Calculated properties

With GGA-PBEsol, we obtain for a 2D slab of GaTe (strained -1.2% along both in-plane axes) a lowest optical phonon at the zone centre (negative if imaginary) of 45.01 cm⁻¹.